Simulation summary

One impact of a neutral 35 eV Ar atom on Si(100)-(2×1):Br with one Br per dimer Si atom (incident along the normal, aimed at a point 0.1 Å from the middle of the widest gap between the top atoms, on a line that passes 1.90 Å from Si 1.2 Å below the top and 0.15 Å from Si 2.5 Å below the top, slab at 0 K, at the moment of the greatest force on the projectile) was studied in r2SCAN (remark: not checked against measurements; one trajectory, not a mean), where its E_pot relative to the resting slab plus the isolated projectile equals 18.07 eV.
Within r2SCAN + T-matrix and Boltzmann transport, Nb_Ga in beta-gallium sesquioxide in C2/m (octahedral Ga site, charge +2, no free-carrier scattering, 1e20 defects/cm³, averaged over directions) (remark: this method missed its lab check on dopants that give free carriers; the defect's scattering is probably a little low) is found to have a 300 K lattice thermal conductivity with phonon MFPs boundary-limited to 20 nm of 5.24 W/m-K, a 300 K lattice thermal conductivity with phonon MFPs boundary-limited to 100 nm of 8.14 W/m-K and a 300 K lattice thermal conductivity with phonon MFPs boundary-limited to 1000 nm of 12.3 W/m-K.